Compound; Case; Theory; Remark; Reacting H-N distance at the transition state [Å]; Reacting Hf-O distance at the transition state [Å]; Reacting O-H distance at the transition state [Å]; Reacting Hf-N distance at the transition state [Å]
a-HfO2 with a surface OH coverage of 6.7 per nm²; "reaction O-H* + Hf(NMe2)4 → O-Hf(NMe2)3* + HNMe2 (Hf(NMe2)4 = tetrakis(dimethylamido)hafnium) at a full inhibitor layer of hexafluoroacetylacetone (enol) (bound by Hhfac + OH* → C5HO2F6* + H2O; 2.5 per nm²), 1.19 nm² supercell"; r2SCAN+rVV10; "a surface atom is drawn up, over an unknown barrier; an unconfirmed saddle; one patch of a glass that a learned potential made"; 1.41; 2.69; 1.11; 2.21